Simulation summary

With HSE06 on r2SCAN geometries, we obtain for an O atom (neighbours Zn at 2.05 Å (which has 4 O), In at 2.12 Å (5 O), In at 2.18 Å (3 O), In at 2.22 Å (6 O); 2.9 Å from the defect) at an O vacancy holding one H (charge 0; as H on metal; the missing O was bonded to 3 In and 1 Ga; nearest metals Ga at 1.9 Å, In at 2.3 Å, In at 2.5 Å, In at 2.8 Å and In at 2.9 Å) in amorphous InGaZnO₄ with a low mass density of 5.53 g cm⁻³ (remark: not checked against measurements; a learned potential made the glass; this form is never the stable one in HSE06) a contact hyperfine parameter for O-17 of -51.9 MHz, a ¹⁷O hyperfine coupling Axx (smallest-magnitude principal value) of -39.5 MHz, a ¹⁷O hyperfine coupling Ayy (intermediate-magnitude principal value) of -39.9 MHz and an oxygen-17 principal hyperfine parameter A of largest magnitude of -76.4 MHz.

With HSE06 on r2SCAN geometries, we obtain for an O atom (neighbours Ga at 1.85 Å (which has 3 O), Zn at 2.01 Å (4 O), Zn at 2.06 Å (4 O), Zn at 2.08 Å (4 O); 2.84 Å from the defect) at an O vacancy (charge +1; the missing O was bonded to 2 Ga and 1 Zn; nearest metals Ga at 1.6 Å, Ga at 1.9 Å, Zn at 2.2 Å, Zn at 3.0 Å and Zn at 3.4 Å) in non-crystalline Ga-Zn oxide of metal composition Ga:Zn = 1:5 (remark: not checked against measurements; a learned potential made the glass; the structure isn't a minimum in HSE06; this form is never the stable one in HSE06) a contact hyperfine parameter for O-17 of -29.2 MHz, a ¹⁷O hyperfine coupling Axx (smallest-magnitude principal value) of -19.4 MHz, a ¹⁷O hyperfine coupling Ayy (intermediate-magnitude principal value) of -19.7 MHz and an oxygen-17 principal hyperfine parameter A of largest magnitude of -48.5 MHz.

With HSE06 on r2SCAN geometries, we obtain for an O atom (neighbours Ga at 1.84 Å (which has 3 O), Ga at 1.87 Å (4 O), Zn at 1.94 Å (3 O); 2.91 Å from the defect) at an O vacancy (charge +1; the missing O was bonded to 2 Ga and 2 Zn; nearest metals Ga at 1.9 Å, Zn at 1.9 Å, Zn at 2.5 Å, Zn at 3.0 Å and Ga at 3.1 Å) in non-crystalline Ga-Zn oxide of metal composition Ga:Zn = 1:1 (remark: not checked against measurements; a learned potential made the glass; this form is never the stable one in HSE06) a contact hyperfine parameter for O-17 of -96.0 MHz, a ¹⁷O hyperfine coupling Axx (smallest-magnitude principal value) of -87.0 MHz, a ¹⁷O hyperfine coupling Ayy (intermediate-magnitude principal value) of -88.0 MHz and an oxygen-17 principal hyperfine parameter A of largest magnitude of -113 MHz.

With HSE06 on r2SCAN geometries, we obtain for an O atom (neighbours Zn at 1.82 Å (which has 3 O), Zn at 1.87 Å (3 O), Zn at 1.88 Å (4 O); 3.6 Å from the defect) at an O vacancy (charge +1; the missing O was bonded to 1 Ga and 3 Zn; nearest metals Zn at 1.7 Å, Zn at 1.9 Å, Zn at 2.2 Å, Zn at 2.9 Å and Ga at 2.9 Å) in amorphous phase of In-Ga-Zn-O with 1:3:6 cation stoichiometry (remark: not checked against measurements; a learned potential made the glass; this form is never the stable one in HSE06) a contact hyperfine parameter for O-17 of -20.6 MHz, a ¹⁷O hyperfine coupling Axx (smallest-magnitude principal value) of -14.4 MHz, a ¹⁷O hyperfine coupling Ayy (intermediate-magnitude principal value) of -14.4 MHz and an oxygen-17 principal hyperfine parameter A of largest magnitude of -32.9 MHz.

Calculations on an O atom (neighbours Ga at 1.80 Å (which has 3 O), Ga at 1.84 Å (4 O), In at 2.17 Å (6 O); 3.1 Å from the defect) at an O vacancy (charge +1; the missing O was bonded to 1 In and 3 Ga; nearest metals Ga at 1.8 Å, Ga at 1.8 Å, Ga at 2.3 Å, In at 2.8 Å and Ga at 3.1 Å) in non-crystalline In-Ga oxide of metal composition In:Ga = 1:2 with r2SCAN (remark: not checked against measurements; a learned potential made the glass; this form is never the stable one in HSE06) yield a contact hyperfine parameter for O-17 of -41.8 MHz, a ¹⁷O hyperfine coupling Axx (smallest-magnitude principal value) of -34.5 MHz, a ¹⁷O hyperfine coupling Ayy (intermediate-magnitude principal value) of -34.8 MHz and an oxygen-17 principal hyperfine parameter A of largest magnitude of -56.2 MHz.

With HSE06 on r2SCAN geometries, we obtain for an O atom (neighbours Zn at 1.93 Å (which has 3 O), In at 2.04 Å (5 O), In at 2.09 Å (5 O); 3.02 Å from the defect) at an O vacancy (charge +1; the missing O was bonded to 1 In and 3 Zn; nearest metals Zn at 1.5 Å, Zn at 2.1 Å, In at 2.5 Å, Zn at 3.5 Å and Ga at 3.6 Å) in amorphous In-Ga-Zn oxide (In:Ga:Zn = 2:1:2) (remark: not checked against measurements; a learned potential made the glass; it may ionize in a larger cell; this form is never the stable one in HSE06) a contact hyperfine parameter for O-17 of -31.4 MHz, a ¹⁷O hyperfine coupling Axx (smallest-magnitude principal value) of -24.3 MHz, a ¹⁷O hyperfine coupling Ayy (intermediate-magnitude principal value) of -24.8 MHz and an oxygen-17 principal hyperfine parameter A of largest magnitude of -45.1 MHz.

With r2SCAN, we obtain for an O atom (neighbours Ga at 1.89 Å (which has 4 O), Zn at 1.99 Å (4 O), Zn at 2.02 Å (4 O), In at 2.34 Å (5 O); 2.91 Å from the defect) at an O vacancy (charge +1; the missing O was bonded to 1 In, 1 Ga and 1 Zn; nearest metals In at 1.9 Å, Zn at 2.2 Å, Ga at 2.8 Å, Zn at 3.1 Å and Zn at 3.3 Å) in amorphous phase of In-Ga-Zn-O with 1:1:4 cation stoichiometry (remark: not checked against measurements; a learned potential made the glass; it may ionize in a larger cell; this form is never the stable one in HSE06) a contact hyperfine parameter for O-17 of -107 MHz, a ¹⁷O hyperfine coupling Axx (smallest-magnitude principal value) of -101 MHz, a ¹⁷O hyperfine coupling Ayy (intermediate-magnitude principal value) of -101 MHz and an oxygen-17 principal hyperfine parameter A of largest magnitude of -120 MHz.

Calculations on an O atom (neighbours Ga at 1.85 Å (which has 3 O), In at 2.14 Å (5 O), In at 2.19 Å (6 O); 3.09 Å from the defect) at an O vacancy (charge +1; the missing O was bonded to 3 Ga; nearest metals Ga at 1.6 Å, Ga at 1.8 Å, Ga at 2.4 Å, Ga at 3.6 Å and Ga at 3.7 Å) in amorphous phase of In-Ga-Zn-O with 1:4:1 cation stoichiometry with r2SCAN (remark: not checked against measurements; a learned potential made the glass; this form is never the stable one in HSE06) yield a contact hyperfine parameter for O-17 of -44.1 MHz, a ¹⁷O hyperfine coupling Axx (smallest-magnitude principal value) of -32.1 MHz, a ¹⁷O hyperfine coupling Ayy (intermediate-magnitude principal value) of -32.7 MHz and an oxygen-17 principal hyperfine parameter A of largest magnitude of -67.3 MHz.